{"compound": "corundum (Al2O3)", "system": "Cu(i) defect, q = +2, spin S = 1/2", "method": "hybrid DFT (HSE06)", "on-site force constant of Cu along the softest direction [eV/Å²]": 16.3, "intermediate principal value of the onsite force-constant tensor Φii of the copper atom [eV/Å²]": 21.3, "on-site force constant of Cu along the stiffest direction [eV/Å²]": 30.7}